First-principles data

Na2O (space group Pnma) / DFT-r2SCAN / optical transition energy (median) 7.585 eV
PICl₆ (space group No. 113), under 2 GPa / r2SCAN+D3(BJ) / optical transition energy (median) 8.214 eV
InSeBr (space group P3m1) / r2SCAN+D3(BJ) / optical transition energy (median) 5.902 eV
SeO2 (space group P42/mbc), +6.75% shear strain between [110] and [001] / r2SCAN+rVV10 / optical transition energy (median) 7.210 eV
α-Ga₂O₃, +2.25% [11-20]/[1-100] shear strain / DFT-PBEsol / optical transition energy (median) 9.379 eV / strain energy E_s 1.600 meV atom⁻¹ / shear stress τ 2.325 GPa
Rb2Au6SnPb (space group R3m) / TASK / optical transition energy (median) 1.183 eV
In₂SnF₄ (space group No. 139) / G0W0+BSE / optical transition energy (median) 3.967 eV
SrCrO4 (space group Pnma) / DFT-r2SCAN / optical transition energy (median) 6.130 eV
Hf₂N₂Se (space group No. 194) / DFT-PBEsol / optical transition energy (median) 5.337 eV
Ga₆As₃P₂Sb (space group No. 8) / DFT-PBEsol / optical transition energy (median) 2.987 eV
PdGeS3 (space group C2/m) / r2SCAN+rVV10 / optical transition energy (median) 4.676 eV
TeO₃ (space group No. 114) / rev-vdW-DF2 / optical transition energy (median) 2.978 eV
YScO₃ (space group No. 62), -3% axial strain along [001] at fixed cross-section / DFT-PBEsol / optical transition energy (median) 8.368 eV / strain energy E_s 10.69 meV atom⁻¹ / tension-positive uniaxial stress -9.005 GPa
MgCd₂Zn₂O₅ (space group No. 119), biaxially strained by -0.8% in the (001) plane / DFT-r2SCAN / optical transition energy (median) 6.339 eV / strain energy E_s 0.443 meV atom⁻¹ / average in-plane stress (tensile positive) -0.625 GPa
C₅N₄ (space group No. 161), +3% biaxial strain parallel to (11-20), zero out-of-plane strain / rev-vdW-DF2 / optical transition energy (median) 7.927 eV / strain energy E_s 1.169 meV atom⁻¹ / average in-plane stress (tensile positive) 0.643 GPa
ordered In₀.₆Al₀.₄As (space group No. 160) / r2SCAN-L / optical transition energy (median) 3.986 eV